Crystal; Theory; Remark; Result
non-crystalline Ta2O5-Y2O3-SiO2 (molar ratio 55.7:33:11.3); r2SCAN with HSE06's shift; a learned potential made the glass; "computed Tauc band gap 4.89 eV; optical constant n at 633 nm 2.033"
non-crystalline Ge48Te32As20; r2SCAN with HSE06's shift; "a learned potential made the glass; this method failed a lab check: Tauc gap, between like materials"; computed Tauc band gap 0.358 eV
non-crystalline Al2O3-SiO2-B2O3 (molar ratio 32.1:50.7:17.2); r2SCAN with HSE06's shift; a learned potential made the glass; "computed Tauc band gap 6.60 eV; optical constant n at 633 nm 1.530"
non-crystalline Si0.89Zr0.11O0.35N1.1; r2SCAN with HSE06's shift; a learned potential made the glass; "computed Tauc band gap 3.62 eV; optical constant n at 633 nm 2.038"